First-principles data

crystal  method  a-axis length [Å]  b [Å]  crystallographic density D_x [g/cm^3]  mean nearest-neighbor separation [Å]  lattice parameter β (conventional cell) [°]  shortest center-to-vertex distance in the Se coordination polyhedron [Å]  experimental value
monoclinic indium(II) selenide  r2SCAN+D3(BJ)  11.72  4.104  5.990  2.677  110.3  2.677  InSe (phase not stated): density 5.55 g/cm³